{"formula": "InAlPSb", "sg": "Pmm2", "case": "Si at the P position (SiP), 1 in 8", "xc": "PBE", "remark": "doubtful: it includes the strain energy of another functional's geometry", "substitutional energy [eV]": 1.33}
{"formula": "germanium nitride", "sg": "I-43d", "case": "Al at the Ge position (AlGe), 1 in 12", "xc": "MACE-MPA-0 (machine-learned potential)", "substitutional energy [eV]": -2.05}
{"formula": "xenotime-type lutetium phosphate", "case": "(110) facet, 9.6 Å film", "xc": "PBE+D3", "ionization energy [eV]": 7.32}
{"formula": "In2GaAs2Sb", "sg": "Imm2", "case": "(010) facet, 19.6 Å film", "xc": "HSE03", "calculated lowest direct band-gap energy E_dir [eV]": 0.664}
{"formula": "Bi2Sb2Se3Te3", "sg": "Cm", "case": "free-standing 2D crystal, 1 layer", "xc": "PBE+D3(BJ)", "remark": "doubtful", "CBM depth below vacuum [eV]": 4.80}
{"formula": "Ca2CuO2Br2", "case": "S at the Br position (SBr) in a sheet, 1 in 8", "xc": "optB88-vdW", "N(E) within ~0.4 eV of EF [states/eV per atom]": 0.167}
{"formula": "bismuth niobate", "sg": "P2/c", "case": "(010) facet, 17.2 Å film", "xc": "PBE", "ionization energy [eV]": 6.90}
{"formula": "AgCu2Sn", "sg": "Pmm2", "case": "Zn at the Sn position (ZnSn) (site 2 of 2), 25% Zn", "xc": "WC", "N(E) within ~0.4 eV of EF [states/eV per atom]": 0.277}
{"formula": "LiCuO2", "sg": "C2/m", "case": "(100) facet, 12.5 Å film", "xc": "PBEsol", "CBM depth below vacuum [eV]": 5.83}
{"formula": "AlInSc2O6", "sg": "Cm", "xc": "PBE", "mean atomic volume [Å3/atom]": 11.5}
{"formula": "WC-type tungsten mononitride", "case": "(11-20) facet, 7.1 Å film", "xc": "PBE", "N(E) within ~0.2 eV of EF [states/eV per atom]": 0.612}
{"formula": "Pt3Te2", "sg": "I4/mmm", "case": "free-standing 2D crystal, 4 layers", "xc": "PBE+D3(BJ)", "avg. NN distance rNN [Å]": 2.647, "geometric thickness (center to center of the outermost atoms) [Å]": 29.82, "avg. interlayer spacing [Å]": 8.212}